Calculated properties

crystal; case; functional; remark; increase in inverse thermal conductivity at room temperature [m K/kW]
beta-silicon nitride; K_Si defect, 1E20 defects/cm3 of charge -3, K shifted off its lattice site (interstitial-like, adjacent vacancy), no phonon scattering by carriers, direction-averaged; HSE06 (partly with r²SCAN force constants) + T-matrix and Boltzmann transport; "the same calculation in r2SCAN missed its lab check on dopants that give free carriers; the defect's scattering is probably a little low; this method makes the pure crystal's conductivity far too high; rough, as a distortion around the defect is nearly unstable"; 8.2